With r2SCAN+rVV10, we obtain for the removal of one surface atom as ZnBr2(g) on initially bare amorphous InGaZnO4 surface at an adsorbed HBr coverage of 12.0 nm⁻² (1.16 nm² supercell) (remark: not checked against measurements; a rebuilt layer, which a real surface needn't reach; an upper bound; one patch of a glass that a learned potential made) a lowest-energy removal cost among the sites examined, any ligands taken off the surface of 1.64 eV. With rev-vdW-DF2 on r2SCAN+rVV10 geometries, we obtain for one N2 molecule in reduced-density amorphous SiO2 (at the migration bottleneck of one glass model, inside a ring with 8 Si and 8 O members, centred 2.37 Å from the nearest atom before gas insertion, tightest contact 2.64 Å from guest N to host O) (remark: not checked against measurements; the glass is a bond-switching model) an energy barrier for permeation from the gas phase to the highest saddle point on the most favourable path through the glass of 0.59 eV and a bottleneck energy of the easiest diffusion path through the glass, relative to the most stable site of 0.79 eV.